Simulation summary

We ran r²SCAN on substitutional Cr on the Al site (next to 9 Al and 3 Mn) in gamma2-Al8Mn5 (on 1 of 16 sublattice sites) (remark: doubtful: the cells may be in different spin or electronic states, so their differences needn't come from the stated change) and found that its electronic DOS in a window of about ±0.4 eV centered on the Fermi energy is 0.511 states/eV per atom, its spin polarization near the Fermi level is -19.97 %, its total magnetization of the cell is 20.07 μ_B and its max. atomic spin moment ms is 3.564 μ_B.
We ran HSE on Ti6CuAl5 (Cmmm) and found that its electronic DOS in a window of about ±0.4 eV centered on the Fermi energy is 0.630 states/eV per atom.
When substitutional Sb on the W site (site 1 of 3) in trigonal VW3S7Te (P3m1) (on 1 of 12 sublattice sites) is calculated with HSE06+D3(BJ), the electronic DOS in a window of about ±0.4 eV centered on the Fermi energy is 0.107 states/eV per atom, the spin polarization near the Fermi level is -8.00 %, the total magnetization of the cell is 4.89 μ_B and the max. atomic spin moment ms is 1.239 μ_B.
We ran HSE06+D3(BJ) on In substituting for Sn in HfTaSn2S8 (C2/m) (1 in 4) and found that its electronic DOS in a window of about ±0.4 eV centered on the Fermi energy is 0.239 states/eV per atom.
When a neutral Ti vacancy in TiNi2Ga (P4/mmm) (32-atom cell) is calculated with HSE, the electronic DOS in a window of about ±0.4 eV centered on the Fermi energy is 0.484 states/eV per atom.
We ran r2SCAN+SOC on PdNi2Si3 (P4mm) and found that its electronic DOS in a window of about ±0.4 eV centered on the Fermi energy is 0.284 states/eV per atom.
When hexagonal intermetallic Ni3InSn2 (P6/mmm) is calculated with r²SCAN, the electronic DOS in a window of about ±0.4 eV centered on the Fermi energy is 0.413 states/eV per atom.
When orthorhombic Ir2Zr2SiGe (Pmn21) is calculated with r2SCAN+rVV10, the electronic DOS in a window of about ±0.4 eV centered on the Fermi energy is 0.508 states/eV per atom and the E_mix (ref. ZrIrGe and ZrIrSi, both Pnma) is 0.302 meV/atom.
We ran GGA-PBEsol on a neutral vacant Ga site in trigonal intermetallic Mg7In2Ga (P3m1) (70-atom supercell) and found that its electronic DOS in a window of about ±0.4 eV centered on the Fermi energy is 0.371 states/eV per atom.
When a neutral H interstitial defect in rhombohedral intermetallic Pd5Sn (R32) (24-atom supercell) is calculated with rMGGAC, the electronic DOS in a window of about ±0.4 eV centered on the Fermi energy is 0.598 states/eV per atom.
When monoclinic Al5In3P6Sb2 (Cm) is calculated with MS1, the electronic DOS in a window of about ±0.4 eV centered on the Fermi energy is 0.075 states/eV per atom.
When La2Cu2O5 (P42/m) is calculated with GGA-PBEsol, the electronic DOS in a window of about ±0.4 eV centered on the Fermi energy is 0.376 states/eV per atom.
When a neutral H interstitial defect in trigonal Y3GeTe2 (P-3m1) (24-atom supercell) is calculated with HSE, the electronic DOS in a window of about ±0.4 eV centered on the Fermi energy is 0.265 states/eV per atom.
When substitutional Al on the B site in trigonal In2Hf4BN (P-3m1) (on 1 of 4 sublattice sites) is calculated with r2SCAN+SOC, the electronic DOS in a window of about ±0.4 eV centered on the Fermi energy is 0.417 states/eV per atom.
When substitutional As on the Se site (3-fold site) in rhombohedral titanium manganese selenide Ti4MnSe8 (R-3m) (on 1 of 16 sublattice sites) is calculated with r²SCAN, the electronic DOS in a window of about ±0.4 eV centered on the Fermi energy is 0.436 states/eV per atom, the spin polarization near the Fermi level is -13.16 %, the total magnetization of the cell is 8.224 μ_B and the max. atomic spin moment ms is 4.134 μ_B.
We ran DFT-LDA on Y3PtAuAgIn3 (P3) and found that its electronic DOS in a window of about ±0.4 eV centered on the Fermi energy is 0.439 states/eV per atom.
When substitutional Hf on the Nb site (14-fold site) in tetragonal intermetallic Ti2Nb5Mo (I4/mmm) (on 1 of 20 sublattice sites) is calculated with HSE, the electronic DOS in a window of about ±0.4 eV centered on the Fermi energy is 1.109 states/eV per atom.
We ran HISS on In4Se3S2 (C2/m) and found that its electronic DOS in a window of about ±0.4 eV centered on the Fermi energy is 0.197 states/eV per atom.
When orthorhombic hafnium cobalt boride Hf2Co5B4 (Fmmm) is calculated with r²SCAN, the electronic DOS in a window of about ±0.4 eV centered on the Fermi energy is 0.477 states/eV per atom.
When Si substituting for Ge in Sr2NiGe (R3m) (1 in 7) is calculated with HSE03, the electronic DOS in a window of about ±0.4 eV centered on the Fermi energy is 0.674 states/eV per atom.
We ran r²SCAN on substitutional Co on the Pt site (next to 3 In and 9 Pt) in hexagonal intermetallic Pt5In (P-62m) (Co doping level: 3.33%) and found that its electronic DOS in a window of about ±0.4 eV centered on the Fermi energy is 0.859 states/eV per atom, its spin polarization near the Fermi level is -10.13 %, its total magnetization of the cell is 3.58 μ_B and its max. atomic spin moment ms is 2.267 μ_B.
We ran GGA-PBEsol on orthorhombic platinum(IV) selenide (Pnma) and found that its electronic DOS in a window of about ±0.4 eV centered on the Fermi energy is 0.366 states/eV per atom.
When substitutional Ge on the C site in hexagonal hafnium tantalum aluminum carbide HfTa2AlC2 (P63/mmc) (on 1 of 16 sublattice sites) is calculated with optPBE-vdW, the electronic DOS in a window of about ±0.4 eV centered on the Fermi energy is 0.293 states/eV per atom.
When substitutional Cd on the Pt site in L12 SnPt3 (on 1 of 24 sublattice sites) is calculated with HSE03, the electronic DOS in a window of about ±0.4 eV centered on the Fermi energy is 0.226 states/eV per atom.